Calculated properties

Task: estimate the r²SCAN+rVV10 result for a surface Ru atom (bonded to H and 9 Ru, and to C of the adsorbate; 1.2 Å below the adsorbate-free surface's top heavy atom) beside intact adsorbed RuCp2 on Ru(0001)-(2×2) with 0.25 ML of O in hcp sites (coverage 0.99 per nm²).
Answer: Ru-H bond distance 1.95 angstrom, length of the shortest ruthenium–ruthenium bond 2.58 angstrom, upper end of the Ru–Ru bond-length range 2.72 angstrom and ruthenium–carbon bond distance to the adsorbate 2.37 angstrom

Q: What does r²SCAN+rVV10 give for a surface Ru atom (bonded to H, 6 Al and 4 Ru; level with the adsorbate-free surface's top heavy atom) beside reacted SiMe3(NHSiMe3) (split into C5H16NSi2 (on Ru) and CH3 (on Ru)) on bare RuAl(110) (coverage 1.00 per nm²) (remark: other products may be lower)?
A: The Ru-H bond distance is 2.06 angstrom, the shortest Ru-Al bond distance is 2.56 angstrom, the max. Ru-Al bond distance is 2.59 angstrom, the length of the shortest ruthenium–ruthenium bond is 2.99 angstrom and the upper end of the Ru–Ru bond-length range is 3.04 angstrom.